Simulation summary

At the HSE06 level, a nearest-neighbor In_Sn–H_i pair in rutile SnO2 (in its lowest form at each charge) (remark: not checked against measurements) shows a lowest principal value of the elastic dipole (positive if it expands the crystal) (charge 0) of 4.9 eV, a middle principal value of the elastic dipole (positive if it expands the crystal) (charge 0) of 8.1 eV and a highest principal value of the elastic dipole (positive if it expands the crystal) (charge 0) of 10.9 eV.
At the r2SCAN level, a nearest-neighbor C_N–O_N pair in BN in F-43m (in its lowest form at each charge) (remark: not checked against measurements) shows a lowest principal value of the elastic dipole (positive if it expands the crystal) (charge 0) of 4.8 eV, a middle principal value of the elastic dipole (positive if it expands the crystal) (charge 0) of 5.0 eV and a highest principal value of the elastic dipole (positive if it expands the crystal) (charge 0) of 6.9 eV.
At the HSE06 level, the point defect Au_Hf in baddeleyite-type HfO2 (in its lowest form at each charge) (remark: not checked against measurements) shows a lowest principal value of the elastic dipole (positive if it expands the crystal) (charge -1, Fermi level at the valence band top) of 1.6 eV, a middle principal value of the elastic dipole (positive if it expands the crystal) (charge -1, Fermi level at the valence band top) of 7.2 eV and a highest principal value of the elastic dipole (positive if it expands the crystal) (charge -1, Fermi level at the valence band top) of 12.9 eV.
According to PBEsol, the point defect Sb_Ni in MnP-type NiSi in Pnma (remark: not checked against measurements) has a lowest principal value of the elastic dipole (positive if it expands the crystal) of 15.8 eV, a middle principal value of the elastic dipole (positive if it expands the crystal) of 21.6 eV and a highest principal value of the elastic dipole (positive if it expands the crystal) of 24.8 eV.